First-principles data

[HSE] magnesium oxide, (Sc_{Mg}–F_{O}) defect complex, charge 0, spin 1, about Cs symmetry, nucleus: Sc with 5 O at 2.19 to 2.26 Å and 1 F at 2.34 Å, part of the defect and with the most spin (remark: not checked against measurements; the ground state is unsure): ⁴⁵Sc quadrupolar coupling constant CQ = 15.4 MHz, EFG asymmetry parameter η = 0.67
[r2SCAN+rVV10] zinc-blende ZnS(110), one H2S per outermost Zn, one in three present as SH + H, etch step *Zn + *SH + HI(g) → *Zn-I + H2S(g) (HI turning SH into H2S), 1.22 nm² cell (remark: not checked against measurements; includes a rearrangement after desorption): desorption energy (E_des) of the gas-phase product = -0.46 eV
[binary-encounter-Bethe (BEB) theory on G0W0 levels//ωB97X-D3(BJ)] gaseous MgBr(NH2), name: amidobromomagnesium (remark: not checked against measurements): electron energy E_max at peak ionization cross section = 60 eV
[HSE06 on r2SCAN geometries] InP (F-43m) with Y on 3.12% of the In sites (6.1×10²⁰ cm⁻³), periodic array of neutral dopants, at the undoped r2SCAN+rVV10 lattice, no spin-orbit coupling (remark: not checked against measurements): conduction electron group velocity as a fraction of the undoped band's at the filling level for one electron per dopant atom, corrected for folding by the dopant superlattice = 0.93, spectral weight of the unfolded conduction band at the hypothetical EF for n = N_dopant = 91 %, Y-projected weight of the conduction band at the EF expected for one electron per dopant = 2.8 %, percentage contribution of the replaced atom to the undoped conduction band, at the level it would fill to if each dopant gave one electron = 1.8 %
[HSE06 on r2SCAN geometries] amorphous oxide with a metal composition of In:Ga:Zn = 2:1:2, Ga atom (bonded to 5 O; 2.54 Å from the defect) at interstitial H (charge +1; as a hydroxyl; nearest metals Zn at 2.5 Å, Ga at 2.5 Å, Zn at 2.5 Å, In at 2.7 Å and In at 2.7 Å) (remark: such values missed their lab check; a learned potential made the glass; includes a lasting rearrangement of the glass): NQCC C_Q for Ga-71 = -21.4 MHz
[r²SCAN] amorphous Ga-Zn oxide (Ga:Zn = 1:1), O atom (bonded to 1 Ga and 2 Zn; 3.42 Å from the defect) at an O vacancy holding two H (charge +2; as one H on metal and a hydroxyl; the missing O was bonded to 2 Ga and 1 Zn; nearest metals Zn at 1.7 Å, Ga at 1.8 Å, Ga at 3.0 Å, Ga at 3.1 Å and Ga at 3.6 Å) (remark: not checked against measurements; a learned potential made the glass; includes a lasting rearrangement of the glass; without the cell's charged background, about 0.2 eV higher per unit of positive charge; with the core hole its sign may differ): initial-state O 1s core-level shift (CLS) from the mean O binding energy in the defect-free film = -0.47 eV, O 1s binding energy shift without final-state effects, relative to the same atom in the absence of the defect = 0.03 eV
[r²SCAN] a-Ga-Zn-O (cation ratio Ga:Zn = 5:1), O atom (bonded to 3 Ga; 3.56 Å from the defect) at an O vacancy holding one H (charge +1; as H on metal; the missing O was bonded to 3 Ga; nearest metals Ga at 1.9 Å, Ga at 2.0 Å, Ga at 2.3 Å, Ga at 3.4 Å and Ga at 3.4 Å) (remark: not checked against measurements; a learned potential made the glass; without the cell's charged background, about 0.2 eV higher per unit of positive charge; with the core hole its sign may differ): initial-state O 1s core-level shift (CLS) from the mean O binding energy in the defect-free film = -0.49 eV, O 1s binding energy shift without final-state effects, relative to the same atom in the absence of the defect = 0.09 eV
[HSE06 on r2SCAN geometries] amorphous In-Ga-Zn oxide (In:Ga:Zn = 3:1:2), O atom (bonded to 1 In and 2 Ga; 2.88 Å from the defect) at an O vacancy holding one H (charge -1; as H on metal; the missing O was bonded to 1 In, 1 Ga and 2 Zn; nearest metals Ga at 2.0 Å, Zn at 2.1 Å, Zn at 2.1 Å, In at 2.5 Å and Ga at 3.3 Å) (remark: such values missed their lab check; a learned potential made the glass; it may ionize in a larger cell; metals trap two of the electrons, and in HSE06 such forms are almost never as stable as charge +1): C_Q(¹⁷O) = 6.30 MHz